Calculated properties

near-interface interstitial H atom in the pseudomorphic Al0.25Ga0.75N-on-GaN(0001) stack, Ga-polar (0001) GaN/Al0.25Ga0.75N interface #1, site 2.7 Å into GaN, 1-fold coordinated to N at q = +1, 3-fold to Ga at q = -1 by r²SCAN (remark: one site in one model; shallow levels aren't counted; its depth differs with its charge) => stable charge with the Fermi level at the VBM of GaN 1 e, stable charge with the Fermi level at the CBM of GaN -1 e
a Si dangling bond (backed by three N) with P in place of the Si near the interface of Si3N4 on the polar faces of GaN, 1.0 Å into the amorphous Si3N4 from interface 2, the N face, (000-1), of GaN against Si3N4 by HSE06 (remark: one site in one model; shallow levels aren't counted; a nearby site is lower; a lower state of another sort isn't counted) => stable charge with the Fermi level at the VBM of GaN 2 e, stable charge with the Fermi level at the CBM of GaN -1 e
three-Ga-backed N dangling-bond trap near the Al2SiO5-on-GaN(0001) interface, 1.2 Å from the Al2SiO5/N-face GaN(000-1) interface (interface 2), on the GaN side by HSE06 (remark: one site in one model; shallow levels aren't counted) => stable charge with the Fermi level at the VBM of GaN 0.00 e, stable charge with the Fermi level at the CBM of GaN -1 e
N dangling bond (backed by three Ga) with added F near the interface of Al2O3 on GaN(0001), 1.3 Å from the Al2O3/N-face GaN(000-1) interface (interface 2), on the GaN side by HSE06 (remark: one site in one model; shallow levels aren't counted; a lower structure may be missing; the passivant doesn't stay bonded at the defect; the defect moves or rebonds away from this site) => stable charge with the Fermi level at the VBM of GaN 0.00 e, stable charge with the Fermi level at the CBM of GaN -2 e
N vacancy near the SiO2/polar-GaN interfaces, d = 1.3 Å from interface 1 into GaN, (0001) Ga-face of GaN abutting SiO2, NN: 4 Ga by r²SCAN (remark: one site in one model; shallow levels aren't counted; the defect moves or rebonds away from this site; includes a wider rearrangement of the stack) => stable charge with the Fermi level at the VBM of GaN 3 e, stable charge with the Fermi level at the CBM of GaN 0.00 e